First-principles data

TASK run on interstitial C near SiO₂ on the (0001)/(000-1) faces of 4H-SiC, model 3, 0.9 Å into the amorphous SiO2 from interface 1, the Si face, (0001), of 4H-SiC against SiO2, bonded to 1 C + 1 H at charge +2, bonded to 1 C + 1 H + 1 Si at charge -2 (remark: one site in one model; one charge is only metastable; the defect moves or rebonds away from this site; the same calculation in HSE06 missed its lab check) finished: defect level (0/-1) above EV of 4H-SiC = 3.51 eV, defect level (-1/-2) above EV of 4H-SiC = 3.49 eV